- the Σ3 (110) twist grain boundary in bcc Mo, pulled along its normal at 0 K with the lateral lattice held, 39-site bicrystal 2.7 Å across at its narrowest with boundaries 15 Å apart: RPBE (remark: not checked against measurements; too small to tell from the scatter between runs) change in ideal tensile strength relative to the perfect crystal pulled the same way in its primitive cell -9.9 %
- the Σ3 (112)[1-10] symmetric tilt grain boundary in CsCl-type NiAl, pulled along its normal at 0 K with the lateral lattice held, 44-site bicrystal 4.0 Å across at its narrowest with boundaries 13 Å apart: DFT (PBEsol) (remark: not checked against measurements) change in ideal tensile strength relative to the perfect crystal pulled the same way in its primitive cell -16.1 %